r²SCAN+rVV10 predicts that c-In₂O₃ has a maximum acousto-optic figure of merit M2 for longitudinal waves of 3.14 10⁻¹⁵ s³/kg, a maximum n⁷p²/(ρv) for Brillouin scattering of 90.0 10⁻⁹ m² s/kg, a pressure coefficient of the mean refractive index of -4.56 10⁻³ per GPa and a max. stress optical coefficient (SOC) of 3.71 per TPa. r²SCAN+rVV10 gives Li6 Nb2 O7 (P1̄) a maximum acousto-optic figure of merit M2 for longitudinal waves of 14.79 10⁻¹⁵ s³/kg, a maximum n⁷p²/(ρv) for Brillouin scattering of 1624 10⁻⁹ m² s/kg, a pressure coefficient of the mean refractive index of 5.03 10⁻³ per GPa and a max. stress optical coefficient (SOC) of 13.88 per TPa. r²SCAN+rVV10 gives CuAu-ordered GaAlAs2 (P-4m2) a maximum acousto-optic figure of merit M2 for longitudinal waves of 29.40 10⁻¹⁵ s³/kg, a maximum n⁷p²/(ρv) for Brillouin scattering of 466.2 10⁻⁹ m² s/kg, a pressure coefficient of the mean refractive index of -15.88 10⁻³ per GPa and a max. stress optical coefficient (SOC) of 17.44 per TPa. r²SCAN+rVV10 gives Ca9 I8 O16 Si4 Sn3 (P1) a maximum acousto-optic figure of merit M2 for longitudinal waves of 67.87 10⁻¹⁵ s³/kg and a maximum n⁷p²/(ρv) for Brillouin scattering of 779 10⁻⁹ m² s/kg.